Simulation summary

HSE06 run on (001) Ti₂Nb₃N₅ surface in C2/m, No. 12, 14.5 Å film (remark: doubtful: it includes the strain energy of another functional's geometry) finished: surface energy = 1.85 J/m2
PBEsol run on VMoTaO6 in P-421m, (100) surface, 9.5 Å film finished: surface energy = 1.42 J/m2
r2SCAN+SOC run on (0001) Pd₃AuBi₂Sb₆ surface in R3̄, No. 148, 3.7 Å film (remark: doubtful: it includes the strain energy of another functional's geometry) finished: surface energy = 0.45 J/m2
HSE03 run on (112̄0) SrNiSi₂ surface in R3m, No. 160, 7.8 Å film (remark: doubtful: it includes the strain energy of another functional's geometry) finished: surface energy = 0.90 J/m2
HSE12s run on Ni6Zn8Ga in R-3, (0001) surface, 9.7 Å film (remark: doubtful: it includes the strain energy of another functional's geometry) finished: surface energy = 1.16 J/m2
LDA run on SrTeO₄ (strontium tellurate) in C2/c, No. 15, (001) surface, 8.2 Å film (remark: doubtful: it includes the strain energy of another functional's geometry) finished: surface energy = 1.05 J/m2
r2SCAN run on TiMo2SiC4 in P3m1, (11-20) surface, 8.3 Å film finished: surface energy = 1.86 J/m2
HISS run on TaNbMoMn in P4mm, (110) surface, 6.6 Å film (remark: doubtful: it includes the strain energy of another functional's geometry) finished: surface energy = 1.74 J/m2
WC run on MgRh2Al in P4/mmm, (110) surface, 4.2 Å film (remark: doubtful: it includes the strain energy of another functional's geometry) finished: surface energy = 2.16 J/m2
r2SCAN run on (0001) C40 tantalum digermanide surface, 11.2 Å film finished: surface energy = 1.85 J/m2
MS-B86bl run on IrCu in C2/m, (100) surface, 4.3 Å film (remark: doubtful: it includes the strain energy of another functional's geometry) finished: surface energy = 1.93 J/m2
HISS run on MgPd5Ag4 in P4/mmm, (101) surface, 9.3 Å film (remark: doubtful: it includes the strain energy of another functional's geometry) finished: surface energy = 1.28 J/m2